DFT results

MACE-MPA-0 (machine-learned potential) run on monoclinic Cd2Hg3Se2Te3 in Cm, #8, (010)-oriented surface, film thickness 9.2 Å finished: surface energy = 0.12 J/m2
r2SCAN run on wurtzite MgSe in P63mc, (11-20) surface, 4.2 Å film finished: surface energy = 0.45 J/m2
optB88-vdW run on TaNbAl6 in C2/m, (010) surface, 9.6 Å film finished: work function = 4.64 eV
LDA run on cubic La3Sc in Pm-3m, #221 finished: bulk modulus = 38 GPa